NaLi(HSO₄)₂ in P1, No. 1 | hybrid DFT (HSE06) | calculated band gap: 7.6 eV